Simulation summary

r²SCAN+rVV10 on rescaled PBEsol geometries predicts that the molybdenum impurity atom on the (0001) facet of Ru (No. 194) (Mo adsorbed in an hcp hollow on the terrace, one atom per 8.1 Å of close-packed B-type step ({111}-like microfacet), unreconstructed stepped (01-19) surface, alternating A- and B-type steps, average terrace width 10.5 Å) has a Mo magnetic moment of 0.0 μ_B.